Calculated properties

[PBEsol] orthorhombic InB4N5 (space group Imm2): average electron effective mass = 0.49 m_e
[PBEsol] monoclinic Pb3Be3S2Se4 (space group Cm), uniaxial strain ∥ [010]: +1.5% (remark: doubtful): average electron effective mass = 0.75 m_e
[r²SCAN] Rb2TeCl4Br2 (space group I4/mmm), -0.8% uniaxial strain along [110]: average electron effective mass = 0.53 m_e
[AM05] rhombohedral Mg2Pb3S3Se2 (space group R-3m): average electron effective mass = 0.28 m_e
[EV93] C4H10N2O4 (space group P212121), -0.5% biaxial strain in the (001) plane: average electron effective mass = 3.39 m_e
[TM] C10H22Cl4Se2Sn (space group C2/c), at 2 GPa: average electron effective mass = 3.23 m_e
[r²SCAN] monoclinic TlCuTiS3 (space group P21/m): average electron effective mass = 1.24 m_e
[r²SCAN] tetragonal Cs2NbO3F (space group I4mm), lattice fixed to that of Rb2NbO3F (remark: doubtful): average electron effective mass = 0.46 m_e
[r²SCAN] monoclinic C4H6 (space group C2/m): average electron effective mass = 0.67 m_e
[HSE06+D3] S (space group C2/c), at 6 GPa: average electron effective mass = 0.66 m_e
[HSE06] hexagonal YPO4 (space group P6222): average electron effective mass = 0.61 m_e
[SCAN] monoclinic Zn2Pb5S5Se2 (space group Cm): average electron effective mass = 0.40 m_e
[HSE06] CaTiO3 (space group Amm2): average electron effective mass = 0.73 m_e
[r²SCAN] tetragonal Ca4SnTe5 (space group I4/mmm), at 6 GPa: average electron effective mass = 0.34 m_e
[LDA] oxammite (C2H10N2O5), at 2 GPa: average electron effective mass = 1.67 m_e
[r²SCAN] monoclinic KCN5O2 (space group Cc), (001)-plane biaxial strain: -1% (remark: doubtful): average electron effective mass = 5.31 m_e
[AK13] MgCd3Zn2Se6 (space group Cm): average electron effective mass = 0.23 m_e
[LDA] triclinic C8H6I4 (space group P-1), at 4.5 GPa: average electron effective mass = 1.82 m_e
[r2SCAN-L] cubic Cs2KYBr6 (space group Fm-3m), (001)-plane biaxial strain: +3.6% (remark: doubtful: the result may have an error that comes from the set-up or the analysis): average electron effective mass = 0.97 m_e
[r²SCAN] monoclinic MgGeO3 (space group P21/m), uniaxial strain ∥ [010]: +3%: average electron effective mass = 0.39 m_e
[HSE06] hexagonal Mg2In2O5 (space group P63/mmc): average electron effective mass = 0.29 m_e
[r²SCAN] monoclinic Sn3Zn2CdS3Se3 (space group Cm) (remark: doubtful): average electron effective mass = 1.06 m_e
[PBEsol] trigonal Cd3Be5S4Se4 (space group P3m1), at 16 GPa (remark: doubtful: the gap is so narrow that the bands may be inverted): average electron effective mass = 0.17 m_e
[PBEsol] SrPbW2O8 (space group I-4): average electron effective mass = 1.42 m_e